Within RPBE//rev-vdW-DF2, the reaction H2* + Cl* → HCl* + H* on Mo/Si-terminated tetragonal MoSi2(110) is found to have an activation barrier from the separately adsorbed reactants of 1.33 eV. Within r²SCAN, polar orthorhombic (Pca21) ZrO2 with Sc on 6.25% of the cation sites and compensating vacancies on 1.56% of the O sites ((001) film at -1% biaxial strain, one quasi-random Zr30Sc2O63 cell, single domain, axis 1 the long one and 3 along the polarization as counted from fluorite) (remark: not checked against measurements) is found to have an elastic constant C44 of 81 GPa, an elastic constant C55 of 83 GPa and an elastic constant C66 of 120 GPa. Within optB88-vdW//rev-vdW-DF2, atomic N adlayer on Hf/N-terminated HfN(100) (simulation cell of 1.03 nm² in the surface plane) (remark: not checked against measurements; the program warned about an electronic state) is found to have a mean formation energy per adsorbate (1.0 per nm², against N2(g)) of 0.19 eV. w-AlN:Sc with Sc at 25% of cation sites ((0001) layer under equibiaxial strain of -2%, one Al$_{36}$Sc$_{12}$N$_{48}$ special quasi-random cell, domain-wall-free polarity inversion through the h-BN-like layered structure) was studied in r²SCAN+rVV10 (remark: this method missed its lab check; real films switch at far lower fields), where its intrinsic coercive field from the path's steepest slope (forward) equals 35.6 MV/cm and its intrinsic coercive field from the path's steepest slope (backward) equals 35.3 MV/cm.